Simulation summary

## ZrOsGe [P-62m], r2SCAN structure
PBEsol + Boltzmann transport with a constant mean free path results
remark: the same calculation in r2SCAN missed its lab check; a component's sign depends on the scattering that is assumed; so anisotropic that a polycrystal's value can lie far from the mean
ordinary weak-field Hall coefficient at 295 K (negative if electron-like) (field along a): -1.69 ×10⁻¹⁰ m³/C
ordinary weak-field Hall coefficient at 295 K (negative if electron-like) (field along c): -17.2 ×10⁻¹⁰ m³/C
ordinary weak-field Hall coefficient at 295 K (negative if electron-like) (averaged over directions): -6.85 ×10⁻¹⁰ m³/C